Computed values

SrLaCuO4 in I4mm, (100) surface, 7.6 Å slab; LDA; WF 4.10 eV
dhcp Al in P63/mmc, (0001) surface, 16.5 Å film; GGA-PBEsol; WF 4.18 eV [expt.: Al (phase not stated): work function 4.28 eV (electrode, literature value used for barrier calculation)]
Fe3Pd in Cmmm, (010) surface, 8.4 Å slab; WC; WF 4.55 eV
Sc2TaNbN4 in P-6m2, (11-20) surface, 6.2 Å slab; GGA-PBE; WF 3.34 eV